Simulation summary

When a hydroxyl's H at an O vacancy holding two H (charge +2) in amorphous In-Ga-Zn oxide (In:Ga:Zn = 2:1:1) is calculated with HSE06 on r2SCAN geometries (remark: such values missed their lab check, which had only other elements; a learned potential made the glass; some sites include a lasting rearrangement of the glass), the size of the quadrupole coupling C_Q of ²H (mean over 7 sites) is 0.235 MHz, the size of the quadrupole coupling C_Q of ²H (lowest of 7 sites) is 0.177 MHz, the size of the quadrupole coupling C_Q of ²H (highest of 7 sites) is 0.292 MHz and the scatter (1σ) of the size of the quadrupole coupling C_Q of ²H (over 7 sites) is 0.043 MHz. We ran optB88-vdW//rev-vdW-DF2 on the reaction cyclo[CH(O)CHCHCHCHCH]* → C6H6* + O* on Ir(211) (remark: the same calculation in rev-vdW-DF2 missed its lab check) and found that its activation barrier from the adsorbed reactant is 0.95 eV. When the band of the antisymmetric Si-H stretch of SiH3 bonded to Si (2 modes per cell) at the reacting site after the step Si2H6(g) → Si2H5* + H* (at the two atoms of one dimer (bare Si and bare Ge)) on Si(001)-(2×1) surface terminated with hydrogen except at the reaction site (cell area 2.4 nm²) is calculated with r2SCAN+rVV10 (remark: the product may have lower forms), the harmonic wavenumber (intensity-weighted mean) is 2216 cm-1, the anharmonic wavenumber (Morse estimate) is 2139 cm-1 and the harmonic wavenumber with D in place of H is 1601 cm-1. We ran HSE06-D3(BJ)//r2SCAN+rVV10 on the reaction Br* + H* → HBr(g) (recombinative desorption) at the two atoms of one dimer (Ge-Br and Ge-H) on otherwise Cl-passivated Si(001)-(2 × 1) surface (2.36 nm² supercell) (remark: its k-points omit Γ, so the gap may be too wide) and found that its computed gap of the thin slab with its surface states (before the step) is 2.30 eV, its highest occupied level of the slab (before the step, relative to vacuum) is -6.66 eV, its lowest unoccupied level of the slab (before the step, relative to vacuum) is -4.36 eV, its computed gap of the thin slab with its surface states (at the transition state) is 2.09 eV, its computed gap of the thin slab with its surface states (after the step, with any gaseous product gone) is 1.65 eV and its highest occupied level of the slab (after the step, with any gaseous product gone, relative to vacuum) is -6.48 eV. When interstitial C at the Σ11 (113)[1-10] symmetric tilt grain boundary in fluorite CoSi2 (most stable site, one solute atom per 0.94 nm²) is calculated with DFT (r2SCAN), the shortest C-Si distance from the solute is 1.88 Å, the shortest C-Co distance from the solute is 2.09 Å, the Bader charge of the C solute is -2.32 e and the Voronoi volume of the C solute is 10.6 Å³. When gaseous GeBrI2 (name: bromodiiodogermyl radical) is calculated with binary-encounter-Bethe (BEB) theory on Hartree-Fock orbitals with an ωB97M-V threshold (remark: not checked against measurements), the total electron-impact ionization cross section at 70 eV is 17.0 Å², the total electron-impact ionization cross section at 100 eV is 15.5 Å², the total electron-impact ionization cross section at 200 eV is 11.3 Å², the total electron-impact ionization cross section at 500 eV is 6.17 Å² and the total electron-impact ionization cross section at 1000 eV is 3.63 Å². We ran hybrid DFT (HSE06) on interstitial Cu in monoclinic HfO2 (space group P21/c) (charge 0, spin 1/2, about C1 symmetry, nucleus: Hf with 7 O at 2.05 to 2.24 Å, 4.83 Å from the atom with the most spin) (remark: hardly checked against measurements for such a metal; this charge is never the stable one; the orbital term is left out, and may be large; the isotropic part lacks core polarization) and found that its isotropic ¹⁷⁷Hf hyperfine coupling a is 23.3 MHz and its axial ¹⁷⁷Hf hyperfine coupling b (A∥ = a + 2b) is -0.68 MHz. When a surface In atom (bonded to 5 O; 4.2 Å below the adsorbate-free surface's top heavy atom) beside reacted SiCl4 (split into Cl3Si (on O) and Cl (on Ga)) on a-InGaZnO$_4$ functionalized with OH at 6.9 groups/nm² (coverage 0.86 × 10¹⁴ cm⁻²) is calculated with r2SCAN ΔSCF on r2SCAN+rVV10 geometries (remark: its lab check passed, but had no case like this; one small patch, and a learned potential made the glass; the surface is metastable, as it has a lower form; other products may be lower), the core-level In 3d5/2 binding-energy shift (relative to the substrate's own line) is 0.21 eV, the initial-state part of the In 3d5/2 shift (relative to the substrate's own line) is 0.20 eV and the final-state (screening) part of the In 3d5/2 shift (relative to the substrate's own line) is 0.01 eV.